Computed values

PBEsol run on Bi2O2S (No. 69), neutral O vacancy, 25-atom host supercell, chemical potentials taken from the elemental phases finished: energy of formation = 3.36 eV
rVV10 run on MoS2Se2W (No. 6), neutral S-on-Se antisite (site 4 of 4), 24-atom host supercell, chemical potentials taken from the elemental phases finished: energy of formation = -0.59 eV
PBE run on hexagonal perovskite Cl3NiRb, neutral Cl vacancy, 30-atom host supercell, chemical potentials taken from the elemental phases finished: energy of formation = 1.75 eV
MACE-MPA-0 (machine-learned potential) run on Si4TaTi (No. 38), neutral Ta-on-Ti antisite, 30-atom host supercell, chemical potentials taken from the elemental phases finished: energy of formation = 0.63 eV
LDA run on BrI3Sn2 (No. 156), neutral I-on-Br antisite, 24-atom host supercell, chemical potentials taken from the elemental phases finished: energy of formation = 0.31 eV
r2SCAN run on AlAsGa2Sb2 (No. 8), neutral As-on-Sb antisite (site 1 of 4), 36-atom host supercell, chemical potentials taken from the elemental phases (remark: doubtful: it includes the strain energy of another functional's geometry) finished: energy of formation = -0.25 eV
PBEsol run on Al (No. 225), neutral Al self-interstitial, 36-atom host supercell, chemical potentials taken from the elemental phases finished: energy of formation = 3.11 eV
PBE run on Be2Se2Te3Zn3 (No. 8), neutral Te-on-Se antisite (next to 4 Be), 30-atom host supercell, chemical potentials taken from the elemental phases finished: energy of formation = 0.43 eV
PET-OMat-S (machine-learned potential) run on D019 Al3Y, neutral Al self-interstitial, Al-rich case, periodic cell with 24 atoms finished: energy of formation = 3.40 eV
r2SCAN run on Al3CuNiPt (No. 99), neutral Pt vacancy, 24-atom host supercell, chemical potentials taken from the elemental phases finished: energy of formation = 1.47 eV
r2SCAN+rVV10 run on Ge4SSe2Te (No. 6), neutral Ge-on-Te antisite, 32-atom host supercell, chemical potentials taken from the elemental phases finished: energy of formation = 1.65 eV
BLYP run on GaInN4ScY (No. 10), neutral In-on-Sc antisite, 32-atom host supercell, chemical potentials taken from the elemental phases (remark: doubtful: it includes the strain energy of another functional's geometry) finished: energy of formation = 4.92 eV
EDIP (force field) run on Si (No. 12), neutral vacancy (site 4 of 4), 48-atom host supercell, chemical potentials taken from the elemental phases finished: energy of formation = 2.16 eV
PET-MAD-S 1.6 (machine-learned potential) run on B2NP (No. 160), neutral B vacancy (next to 3 N and 1 P), 28-atom host supercell, chemical potentials taken from the elemental phases finished: energy of formation = 1.20 eV
PBE+D3 run on MgO6Sn2Zn (No. 146), neutral Sn vacancy (site 1 of 2), 40-atom host supercell, chemical potentials taken from the elemental phases (remark: doubtful: it includes the strain energy of another functional's geometry) finished: energy of formation = 9.94 eV
MACE-MPA-0 (machine-learned potential) run on BaO3Ti (No. 6), neutral Li in an interstitial position, 30-atom host supercell, chemical potentials taken from the elemental phases finished: energy of formation = 0.20 eV
PBEsol run on Al2As2GaP (No. 8), neutral Cu in an interstitial position, 36-atom host supercell, chemical potentials taken from the elemental phases finished: energy of formation = 1.77 eV
rSCAN run on Ge5N8Si (No. 6), neutral Ge vacancy (site 1 of 5), 28-atom host supercell, chemical potentials taken from the elemental phases (remark: doubtful: it includes the strain energy of another functional's geometry) finished: energy of formation = 9.35 eV
LDA run on Al2InSb6Sc3 (No. 99), neutral Al vacancy (site 1 of 2), 48-atom host supercell, chemical potentials taken from the elemental phases (remark: doubtful: it includes the strain energy of another functional's geometry) finished: energy of formation = 0.60 eV
revPBE run on Ba2NbO6Ti (No. 123), neutral Ba self-interstitial, 30-atom host supercell, chemical potentials taken from the elemental phases (remark: doubtful: it includes the strain energy of another functional's geometry) finished: energy of formation = 13.01 eV
PW91 run on ZrMoN2 (P-6m2), neutral Zr vacancy, 36-atom cell, from the pure elements (remark: doubtful: it includes the strain energy of another functional's geometry) finished: energy of formation = 0.91 eV
PBE run on vacancy-ordered double perovskite Rb2TeCl6 (Fm-3m), neutral Te vacancy, 36-atom cell, from the pure elements finished: energy of formation = 6.58 eV
rVV10 run on GeO2Sn (No. 129), neutral Ge vacancy, 32-atom host supercell, chemical potentials taken from the elemental phases finished: energy of formation = 1.62 eV
PBE+D3 run on As5In6P (No. 21), neutral P-on-In antisite (next to 3 As and 1 P), 24-atom host supercell, chemical potentials taken from the elemental phases (remark: doubtful: it includes the strain energy of another functional's geometry) finished: energy of formation = 1.66 eV
PBE run on Al5GaN6 (No. 146), neutral Ga-on-Al antisite (site 3 of 3), 48-atom host supercell, chemical potentials taken from the elemental phases finished: energy of formation = 1.94 eV
SevenNet-0+D3(BJ) (machine-learned potential) run on SSeSn (No. 11), neutral Se self-interstitial, 24-atom supercell under +1.6% (100) biaxial strain ({0001} of the parent hexagonal lattice), pure-element chemical potentials finished: energy of formation = 0.81 eV
r2SCAN run on MoSi6TaW (No. 42), neutral Si vacancy (next to 3 Mo, 5 Si, 1 Ta and 1 W), 27-atom host supercell, chemical potentials taken from the elemental phases finished: energy of formation = 2.73 eV
WC run on Pt (No. 225), neutral vacancy, 27-atom host supercell, chemical potentials taken from the elemental phases (remark: doubtful: it includes the strain energy of another functional's geometry) finished: energy of formation = 0.98 eV [measured: Pt (fcc, Fm-3m): vacancy formation energy 1.32 eV]
LAK run on Al2AsP (No. 115), neutral As vacancy, 32-atom host supercell, chemical potentials taken from the elemental phases (remark: doubtful: it includes the strain energy of another functional's geometry) finished: energy of formation = 4.53 eV
PBEsol run on CoPt2NiSi4 (Pm), neutral Si vacancy (site 2 of 4), 32-atom cell, from the pure elements finished: energy of formation = 2.75 eV
PBEsol run on CNb2Sn MAX phase (No. 194), neutral C self-interstitial, 32-atom host supercell, chemical potentials taken from the elemental phases finished: energy of formation = 2.95 eV
PBEsol run on α-H2LiN, neutral H vacancy (site 1 of 2), 32-atom host supercell, chemical potentials taken from the elemental phases finished: energy of formation = 2.59 eV